Simulation summary

## Ti4AuGeC2 (space group P-6m2, #187)
r²SCAN results
ε2^inter(0.5 eV): 44
ε2^inter(0.75 eV): 50
ε2^inter(1 eV): 55
ε2^inter(1.25 eV): 32
ε2^inter(1.5 eV): 24
ε2^inter(2 eV): 17

## FeNi5Zn4 (space group P4/mmm, #123)
r²SCAN results
ε2^inter(0.5 eV): 65
ε2^inter(0.75 eV): 45
ε2^inter(1 eV): 28
ε2^inter(1.25 eV): 24
ε2^inter(1.5 eV): 23
ε2^inter(2 eV): 15

## BaAg2In3 (space group Cmcm, #63)
r²SCAN results
ε2^inter(0.5 eV): 34
ε2^inter(0.75 eV): 30
ε2^inter(1 eV): 49
ε2^inter(1.25 eV): 45
ε2^inter(1.5 eV): 36
ε2^inter(2 eV): 25

## TaNi12Sn3 (space group P4/mmm, #123)
r²SCAN results
ε2^inter(3 eV): 14
ε2^inter(5 eV): 9.0

## Rb2Sc2Sb2S (space group I4/mmm, #139)
r2SCAN+rVV10 results
ε2^inter(0.5 eV): 1.7
ε2^inter(0.75 eV): 2.7
ε2^inter(1 eV): 3.4
ε2^inter(1.25 eV): 6.2
ε2^inter(1.5 eV): 7.1
ε2^inter(2 eV): 6.3

## Ca2Pt3Al4Ge (space group P-4m2)
r²SCAN results
ε2^inter(3 eV): 6.0
ε2^inter(5 eV): 6.4

## Ca4RhIr (space group C2/c, #15)
r²SCAN results
ε2^inter(0.5 eV): 36
ε2^inter(0.75 eV): 31
ε2^inter(1 eV): 27
ε2^inter(1.25 eV): 21
ε2^inter(1.5 eV): 17
ε2^inter(2 eV): 13

## Sr2PdCu6Si (space group R-3m)
r²SCAN results
ε2^inter(0.5 eV): 55
ε2^inter(0.75 eV): 28
ε2^inter(1 eV): 34
ε2^inter(1.25 eV): 26
ε2^inter(1.5 eV): 21
ε2^inter(2 eV): 14

## SrCo2Al9 (space group I41/amd, #141)
r²SCAN results
ε2^inter(0.5 eV): 83
ε2^inter(0.75 eV): 42
ε2^inter(1 eV): 37
ε2^inter(1.25 eV): 39
ε2^inter(1.5 eV): 34
ε2^inter(2 eV): 29

## Mg5GaAl2 (space group Cmcm, #63)
r²SCAN results
ε2^inter(3 eV): 4.9
ε2^inter(5 eV): 1.0

## Pd2AgAu3 (space group P4/mmm, #123)
r²SCAN results
ε2^inter(3 eV): 10
ε2^inter(5 eV): 4.9

## Ca2Ni4AlSn3 (space group P-4m2)
r²SCAN results
ε2^inter(3 eV): 7.5
ε2^inter(5 eV): 6.2

## Sc4IrGa3 (space group P4/mmm, #123)
r²SCAN results
ε2^inter(3 eV): 13
ε2^inter(5 eV): 10

## VCr2 (space group I4/mmm)
r²SCAN results
ε2^inter(3 eV): 30
ε2^inter(5 eV): 9.8

## Sc3NiZn8 (space group R3m, #160)
r²SCAN results
ε2^inter(0.5 eV): 76
ε2^inter(0.75 eV): 63
ε2^inter(1 eV): 47
ε2^inter(1.25 eV): 34
ε2^inter(1.5 eV): 30
ε2^inter(2 eV): 19

## LaYCo4P4 (space group P4/mmm, #123)
r²SCAN results
ε2^inter(0.5 eV): 53
ε2^inter(0.75 eV): 32
ε2^inter(1 eV): 21
ε2^inter(1.25 eV): 16
ε2^inter(1.5 eV): 15
ε2^inter(2 eV): 13

## Sr2Y2Sn2S (space group I4/mmm)
r²SCAN results
ε2^inter(3 eV): 8.6
ε2^inter(5 eV): 5.2

## CaAg2BiSb (space group P4/nmm, #129)
r2SCAN+rVV10 results
ε2^inter(0.5 eV): 7.0
ε2^inter(0.75 eV): 23
ε2^inter(1 eV): 14
ε2^inter(1.25 eV): 7.8
ε2^inter(1.5 eV): 7.3
ε2^inter(2 eV): 17

## Ba3Zn3Ge2 (space group Cmcm, #63)
r²SCAN results
ε2^inter(0.5 eV): 21
ε2^inter(0.75 eV): 20
ε2^inter(1 eV): 18
ε2^inter(1.25 eV): 17
ε2^inter(1.5 eV): 19
ε2^inter(2 eV): 15

## TiPt2Cu2 (space group C2/m)
r²SCAN results
ε2^inter(3 eV): 22
ε2^inter(5 eV): 7.3

## Zn15Ga (space group P-6m2, #187)
r²SCAN results
ε2^inter(3 eV): 13
ε2^inter(5 eV): 1.7

## Pd3AgGa2 (space group P4/mmm, #123)
r²SCAN results
ε2^inter(0.5 eV): 46
ε2^inter(0.75 eV): 31
ε2^inter(1 eV): 13
ε2^inter(1.25 eV): 13
ε2^inter(1.5 eV): 13
ε2^inter(2 eV): 9.6

## YPd3Ge2 (space group P63/mmc, #194)
r²SCAN results
ε2^inter(0.5 eV): 90
ε2^inter(0.75 eV): 44
ε2^inter(1 eV): 30
ε2^inter(1.25 eV): 24
ε2^inter(1.5 eV): 17
ε2^inter(2 eV): 11

## Ti5MoZn2 (space group I4/mmm)
r²SCAN results
ε2^inter(0.5 eV): 73
ε2^inter(0.75 eV): 49
ε2^inter(1 eV): 27
ε2^inter(1.25 eV): 25
ε2^inter(1.5 eV): 24
ε2^inter(2 eV): 20